{"formula": "HgTe5Zn4", "sg": "R3m, #160", "case": "uniaxial strain ∥ [1-100]: -1.5%", "xc": "MACE-MPA-0 (machine-learned potential)", "mean atomic volume [Å^3/atom]": 31}
{"formula": "Hf3Pt2SSe9", "sg": "P3m1, #156", "xc": "vdW-DF2", "mean atomic volume [Å^3/atom]": 27}
{"formula": "double perovskite La2NaO6Ta", "xc": "GGA-PBEsol", "mean atomic volume [Å^3/atom]": 14}
{"formula": "As2Ga3In2Sb3", "sg": "R3m, #160", "xc": "r²SCAN", "mean atomic volume [Å^3/atom]": 29}
{"formula": "As2BeIn2P2Sn", "sg": "C2, #5", "case": "at p = 1 GPa", "xc": "PET-OMat-S (machine-learned potential)", "mean atomic volume [Å^3/atom]": 24}
{"formula": "Al2Cu4NbTi", "sg": "Pmm2, #25", "xc": "GGA-PBEsol", "mean atomic volume [Å^3/atom]": 14}
{"formula": "La2Ga2TeSe3", "sg": "Pm", "xc": "vdW-DF2", "mean atomic volume [Å^3/atom]": 30}
{"formula": "S3Se2TeZn6", "sg": "P31m, #157", "xc": "Stillinger-Weber (force field)", "mean atomic volume [Å^3/atom]": 22}